When BaTe3 (P-42_1m, tetragonal) is calculated with DFT-r2SCAN, the E_f is -1.07 eV atom⁻¹.